Sc4In2AlN7 (space group #12), lead-for-scandium substitution (site 2 of 2), substitution level 1/8 / PBEsol / substitution energy E_sub: 7.21 eV
SrCa2Ga2 (100) (space group #127), slab thickness = 12.3 Å / PBEsol / average nearest-neighbor distance: 2.865 Å / slab thickness between the outermost nuclei: 10.42 Å / minimum nearest-neighbour distance: 2.552 Å
RbKCdSn (space group Amm2) / SOGGA / modulus of rigidity (Hill average): 7.96 GPa / Hill-averaged Young's modulus: 20.22 GPa / Poisson's ratio (Hill): 0.270 / polycrystalline longitudinal sound velocity: 2.551 km/s / transverse sound velocity v_t of the polycrystalline aggregate: 1.431 km/s / Debye temperature (elastic): 141.0 K
Ta3V2Ni (space group Cmmm) / LDA (remark: doubtful: it includes the strain energy of another functional's geometry) / mixing energy relative to V5Ni and Ta5Ni in the Cmmm structure: -8.898 meV/atom
AgCuHgGeSe4 (space group I-4), Ga substituting for Hg, 1 in 4 / r²SCAN / substitution energy E_sub: -0.25 eV
Au (space group #229), substitutional chromium impurity, x_Cr = 12.5% / WC / mean density of states in a window of roughly ±0.4 eV centred on E_F: 0.377 states/eV per atom / spin polarization near the Fermi level: 37.55 % / total spin magnetic moment of the cell: 4.195 Bohr magnetons / largest single-site spin moment (m_max): 3.676 Bohr magnetons
Zr2ZnGa3 (space group #166), neutral zinc-on-gallium antisite, calculated in a cell of 24 atoms / r²SCAN / mean density of states in a window of roughly ±0.4 eV centred on E_F: 0.479 states/eV per atom
LuScInF7 (space group #71) / B3LYP (remark: doubtful: it includes the strain energy of another functional's geometry) / mixing energy relative to Sc2InF7 and Lu2InF7 in the Cmmm structure: 1.312 meV/atom